{"compound": "monoclinic Sr3Al2Sn4(010)", "space_group": "C2/m", "system": "4.5 Å film", "method": "DFT (PBEsol)", "mean density of states in a window of roughly ±0.2 eV centred on E_F [states/eV per atom]": 0.671}
{"compound": "MnP-type NiSi", "space_group": "Pnma", "method": "DFT (LDA)", "mean density of states in a window of roughly ±0.2 eV centred on E_F [states/eV per atom]": 0.283}